DFT results

6L MoS2 with layer sequence AbA–BcB–CaC–BcB–CaC–AbA (bottom to top), stacking sequence read from the bottom up, capital letters denote anions; rev-vdW-DF2 (remark: not checked against measurements); mean electrostatic potential at layer 2's atoms minus layer 1's (from the bottom) -53.1 mV; mean electrostatic potential at layer 3's atoms minus layer 2's (from the bottom) -61.5 mV; mean electrostatic potential at layer 4's atoms minus layer 3's (from the bottom) 60.5 mV; mean electrostatic potential at layer 5's atoms minus layer 4's (from the bottom) -62.3 mV; mean electrostatic potential at layer 6's atoms minus layer 5's (from the bottom) -71.5 mV